1. AlNF (C2/m): optB86b-vdW computed Eg (direct) 0.798 eV
2. rutile stannic oxide: LDA computed Eg (direct) 0.989 eV; vs experiment: band gap 3.7 eV (rutile)